tetragonal YRu₂Si₂ in I4/mmm (r2SCAN-optimized geometry) was studied in PBEsol, where its Sharvin conductance per unit area through the (001) plane equals 0.698 ×10¹⁵ S/m², its Sharvin conductance per unit area through the (100) plane equals 0.521 ×10¹⁵ S/m², its Sharvin conductance per unit area through the (110) plane equals 0.495 ×10¹⁵ S/m², its Sharvin conductance per unit area through the (101) plane equals 0.554 ×10¹⁵ S/m² and its Sharvin conductance per unit area through the (111) plane equals 0.502 ×10¹⁵ S/m². Within LAK, orthorhombic BaPd₄B in Pnma (geometry optimized at the r²SCAN level, axis convention b < a < c) is found to have a Sharvin conductance per unit area through the (111) plane of 0.261 ×10¹⁵ S/m². tetragonal Li₂LaTa₂O₇ in I4/mmm (r2SCAN-optimized geometry) was studied in r2SCAN + spin-orbit coupling, where its Sharvin conductance per unit area through the (001) plane equals 0.00564 ×10¹⁵ S/m², its Sharvin conductance per unit area through the (100) plane equals 0.234 ×10¹⁵ S/m², its Sharvin conductance per unit area through the (110) plane equals 0.247 ×10¹⁵ S/m², its Sharvin conductance per unit area through the (101) plane equals 0.229 ×10¹⁵ S/m² and its Sharvin conductance per unit area through the (111) plane equals 0.244 ×10¹⁵ S/m². Within LAK, hexagonal Zr₅Al₃C in P6₃/mcm (r2SCAN-optimized geometry) is found to have a Sharvin conductance per unit area through the (0001) plane of 0.782 ×10¹⁵ S/m², a Sharvin conductance per unit area through the (101̄0) plane of 0.240 ×10¹⁵ S/m², a Sharvin conductance per unit area through the (112̄0) plane of 0.240 ×10¹⁵ S/m² and a Sharvin conductance per unit area through the (101̄1) plane of 0.634 ×10¹⁵ S/m².